Calculated properties

- ZrMnRh2 in P4/mmm: PET-OMat-S (machine-learned potential) cell volume per atom 15.9 Å3/atom
- MoNb2C in Cmcm: DFT-r2SCAN cell volume per atom 14.1 Å3/atom
- C2HgN2 in I-42d, external pressure of 4 GPa: HSE06+BSE binding energy of the lowest Q = 0 exciton 1.236 eV, spectral position of the lowest-energy bright exciton 5.056 eV, BSE refractive index at 589 nm 1.860 [measured: C2HgN2 (I-42d) at ambient pressure: refractive index 1.645 (at 589 nm, 298 K)]
- Mg4S2I3Br in Cm, cell parameters taken from Mg4Se2I3Br: r2SCAN+D3(BJ)-ATM hole conductivity effective mass (directional harmonic mean) 0.627 m0